1. Pb2SnTiO6 (space group P21/c): LDA (remark: doubtful: it includes the strain energy of another functional's geometry) energy of formation -2.05 eV/atom
2. Mo2SeS3, sheet: LDA energy of formation -0.97 eV/atom
3. SnAu<sub>2</sub>Ag (space group R3m): PBE (remark: doubtful: it includes the strain energy of another functional's geometry) energy of formation -0.02 eV/atom
4. TaVP2 (space group C2): PBEsol (remark: doubtful: it includes the strain energy of another functional's geometry) energy of formation -0.95 eV/atom